Computed values

HfO2 (Pca21), N on O's site, on the O site with 3 Hf neighbours at a mean 2.10 Å, net spin 1 μB at charge +2 and 0 μB at charge +1, in a metastable form at charge +1; HISS (remark: such values missed their lab check); PL band width W(0 K) for electron capture by the +2 state 0.57 eV; emission FWHM at 0 K for hole capture in charge state +1 0.57 eV